First-principles data

Crystal, Symmetry, System, Theory, Remark, Result
gas-phase dissociation SeH(hmds)⁻ → SeH + hmds⁻, -, hmds: bis(trimethylsilyl)amido, ωB97M-V//ωB97X-D3(BJ), not checked against measurements, dissociation energy at 0 K 0.72 eV
monoclinic zirconia, P2_1/c, "vacancy–Ti complex (VO–TiZr), in its lowest form at each charge", DD-r2SCAN, the supercell may bias an open shell's anisotropy; not checked against measurements, "lowest principal value of the elastic dipole (positive if it expands the crystal) (charge +1, Fermi level at the valence band top) -10.4 eV; middle principal value of the elastic dipole (positive if it expands the crystal) (charge +1, Fermi level at the valence band top) -3.5 eV; highest principal value of the elastic dipole (positive if it expands the crystal) (charge +1, Fermi level at the valence band top) -2.0 eV"
Hf0.5Zr0.5O2/SiO2 on Si(001), -, Si atom (bonded to 4 O at 1.60 to 1.68 Å; 3.9 Å from the defect's centre; 2.6 Å into the amorphous SiO2 from the SiO2/Hf0.5Zr0.5O2 interface nearest the channel's lower face) at interstitial H (charge +1; 2.8 Å into the amorphous SiO2 from the SiO2/Hf0.5Zr0.5O2 interface nearest the channel's lower face) in a stack, r2SCAN ΔSCF on HSE06 geometries, atoms' shifts narrowly missed their lab check; one small model of the interface; the frozen core made Si's shifts 12% too large in test molecules, core-level Si 2p binding-energy shift (relative to the same atom without the defect) 0.24 eV
ionization of [WO2(C2H3O2)(OH)(H2O)2] in water to its conjugate base [WO2(C2H3O2)(OH)2(H2O)]⁻ and H⁺, -, "ligand, in any protonation state: acetate", r2SCAN-D4/SMD//B3LYP-D4 with no outer waters and a literature proton hydration energy, the same calculation in ωB97M-V/SMD missed its lab check; the method's mean absolute error on like measurements is 4.0 log units, pKa at 25 °C 0.4
BiSbTe3, P2/m, "Nb on Sb's site, an ordered alloy", r2SCAN+rVV10 with HSE06 band edges, "an unsure finite-size correction; spin-orbit coupling matters here, and is left out; less sure for a partly filled d or f shell; a charge may not be stable; this method missed its lab check", transition level above valence band (+2/+1) 0.20 eV; transition level below conduction band (+2/+1) 0.41 eV; transition level above valence band (+1/0) 0.32 eV; transition level below conduction band (+1/0) 0.29 eV; transition level above valence band (0/-1) 0.52 eV; transition level below conduction band (0/-1) 0.08 eV
CH3CH(CH3)NCHCH adsorbed on the Al-terminated NiAl(100) surface, -, -, RPBE//rev-vdW-DF2, the same calculation in rev-vdW-DF2 missed its lab check, "formation energy (against CH4(g), NH3(g) and H2(g)) 4.27 eV"
IrO(hfac)* on Ir(100), -, hfac: hexafluoroacetylacetonate, RPBE//rev-vdW-DF2, the same calculation in rev-vdW-DF2 missed its lab check, "formation energy (against Ir(s), H2O(g), CH4(g), HF(g) and H2(g)) 12.92 eV"
4H-silicon carbide, P6_3mc, "Ru-on-Si substitution (RuSi), 4H polytype, charge -1, spin 1/2, on the hexagonal site of Si, about Cs symmetry, nucleus: C with 3 Si at 1.83 Å and 1 Ru at 2.07 Å, 2.07 Å from the atom with the most spin", r2SCAN on HSE06 geometries, -, net spin on the atom (in its Voronoi cell) 0.080 electrons
zircon-type ZrSiO4, -, In-on-Si substitution (InSi), DFT (r2SCAN), this charge state isn't settled, Bader charge of the In atom (defect charge +3) 1.93 e; Bader charge of the In atom (defect charge +2) 1.94 e; Bader charge of the In atom (defect charge -1) 1.93 e; Bader charge of the In atom (defect charge -3) 1.04 e
"ZrO2(-111) (monoclinic, fluorinated surface, 18.0 F/nm²)", -, "reaction Zr* + 4 F* + 2 Ga(NMe2)3(g) → Zr vacancy + ZrF2(NMe2)2(g) + 2 GaF(NMe2)2(g) at a top Zr atom (originally bonded to 6 F; already out on the surface, 6.4 Å from its lattice site), in a rebuilt form of the surface, 1.33 nm² cell", ωB97M-V//r2SCAN+rVV10, "r2SCAN+rVV10 missed its lab check on which materials etch; the surface has many rebuilt forms, and lower ones may exist; the surface is metastable, as it has a lower form", overall reaction energy per atom removed 3.48 eV
alpha-quartz germanium dioxide, -, "Si–F complex (SiGe–FO), charge 0, spin 1/2, about C1 symmetry, nucleus: O with 2 Ge at 1.74 to 1.75 Å, 3.37 Å from the atom with the most spin", DD-PBE0 on HSE06 geometries, this charge is never the stable one, isotropic ¹⁷O hyperfine coupling a -8.01 MHz; axial ¹⁷O hyperfine coupling b (A∥ = a + 2b) -0.69 MHz; quadrupole coupling eQVzz/h of ¹⁷O -7.71 MHz; net spin on the atom (in its Voronoi cell) 0.010 electrons
zinc blende AlN co-doped with 12.5% In and 12.5% Y on the cation sites, -, "stress-free, one quasi-random Al36In6Y6N48 cell", DFT (r2SCAN), not checked against measurements, energy relative to the wurtzite phase 58.3 meV per formula unit
bare Rh(111), -, "ordered monolayer of the carboxylic acid C7HF5O2 (R-COOH → RCOO* + ½ H2, R = pentafluorophenyl)", BEEF-vdW on rev-vdW-DF2 geometries, "not checked against measurements; a small difference, which magnifies errors", "reaction energy per added molecule (on going from 2.68 to 3.22 per nm², negative if favourable) -1.3 eV; reaction energy per added molecule (on going from 3.22 to 4.02 per nm², negative if favourable) -1.9 eV"
GaN(10-10) surface with one terminal Ga-F bond per top-layer Ga and one terminal N-H bond per top-layer N, -, "etch step *GaF + *NH + HF(g) + H2O(g) → *GaF-F + *NH-H + H2O(g) (HF splitting its H-F bond over GaF and NH, with H2O as the proton's relay), 0.99 nm² cell", rev-vdW-DF2//r2SCAN+rVV10, not checked against measurements, "co-adsorption energy of both molecules before reaction (negative if bound) -1.23 eV; reaction energy (from the separated reactants to the separated products) 0.89 eV; reaction energy (from the separated reactants to the adsorbed products, before desorption) 0.21 eV; desorption energy of the gaseous product 0.68 eV"
orthorhombic Pmc2₁ MgZnO2 with Ta at 1.3×10²¹ cm⁻³ on 6.25% of Mg sites, -, "ordered alloy, periodic array of neutral dopants, at the undoped r2SCAN lattice, site symmetry 1, no spin-orbit coupling", LAK on r2SCAN geometries, "not checked against measurements; another form is close in energy, and other methods may prefer it", Fermi level above the conduction band edge (undoped host with as many electrons in jellium) 1.086 eV
In3AlAs4, P-43m, "interstitial Pt atom (Pt_i), an ordered alloy", r2SCAN+rVV10 with HSE06 band edges, a lower state may be missing, zero phonon line (electron capture at charge +1) 0.73 eV; relaxation energy (electron capture at charge +1) 0.26 eV; mean phonon energy (electron capture at charge +1) 18 meV; lower bound on the Huang Rhys factor (electron capture at charge +1) 14.6; classical barrier to nonradiative capture (electron capture at charge +1) 0.21 eV; emission width at 300 K (electron capture at charge +1) 0.28 eV
SiO2(101) surface (α-cristobalite) bearing 4.9 OH/nm² as single silanols, -, "reaction O-SbBr2* + H2O → O-SbBr(OH)* + HBr (co-reactant's ligand exchange; following O-H* + SbBr3 → O-SbBr2* + HBr; the grafted Sb is bonded to one O of the surface), 1.63 nm² cell", r2SCAN+rVV10, -, length of the new Sb-O bond in the product 1.94 Å; length of the new H-O bond in the product 0.98 Å
F-modified Si(100) (13.5 F nm⁻² added to the bare p(2×2) buckled-dimer reconstruction), -, "one impact of a neutral 50 eV Ar atom, incident at 55° from the normal, on a line that passes 1.98 Å from F 1.0 Å above the top and 0.81 Å from F 0.9 Å above the top, slab at 0 K", r2SCAN molecular dynamics, "the slab is thin for this impact; one trajectory, not a mean", "greatest depth of the Ar (below the host's highest atom, negative above it) -1.31 Å"
zinc blende ZnO co-doped with 16.7% Li and 16.7% Al on the cation sites, -, "stress-free, one quasi-random Zn32Li8Al8O48 cell", DFT (r2SCAN), not checked against measurements, energy relative to the wurtzite phase -4.2 meV per formula unit
adjacent Re_Mo–O_Se complex in free-standing monolayer 2H-MoSe2, -, -, dielectric-dependent range-separated hybrid r2SCAN, the defect holds the carrier little better than the perfect sheet does; a charge is only barely stable; such values missed their lab check, transition level above valence band (0/-1) 2.31 eV; transition level below conduction band (0/-1) 0.13 eV; transition level relative to the vacuum level (0/-1) -3.68 eV
As adsorbed on free-standing single-layer 2H-MoS2, -, -, rev-vdW-DF2, the same atoms are lower as another defect; such values missed their lab check, transition level above valence band (+1/0) 0.34 eV; transition level below conduction band (+1/0) 1.39 eV; transition level relative to the vacuum level (+1/0) -5.82 eV; transition level above valence band (0/-1) 1.58 eV; transition level below conduction band (0/-1) 0.14 eV; transition level relative to the vacuum level (0/-1) -4.58 eV
one B atom on freestanding h-BN monolayer with a 4-atom nanopore (one N and its 3 nearest neighbours missing), -, where it lands, RPBE-D3(0) on r2SCAN+rVV10 geometries, bonds of the sheet break open, net spin moment 1 μB
diamond(111):H at full coverage (one H per topmost C atom), -, "ordered monolayer of the alkene C14H28 (C-H* + R-CH=CH2 → C-CH2CH2R*, R = dodecyl)", r2SCAN+rVV10 on rev-vdW-DF2 geometries, this kind of calculation missed its lab check, "packing density with the lowest energy per molecule (out of 3.65, 4.56 and 5.21) 4.56 molecules/nm²"
interfacial La in the Cu(111)/Si3N4(0001) coincidence interface (beta polymorph of Si3N4), -, "one solute atom per 0.50 nm², matched at 9:1 surface cells, rotated by 0°, Si3N4 strained by -0.3% and -0.3%", DFT (r2SCAN), "not checked against measurements; an idealized interface, with no sites tried inside the Si3N4; the conductor would break within itself first; the fracture surfaces are metastable", free-surface segregation energy from a substitutional site in bulk Cu (negative if bound) (solute on the Cu fracture surface) -4.49 eV